compound & functional & density [g/cm³] & energy above competing phases [meV/atom] & cohesive energy [eV/atom] & states at Fermi level [per eV per atom] \\
\hline
PuNi3-type ThFe3 & r²SCAN & 10.13 & 57 & 4.92 & 0.90 \\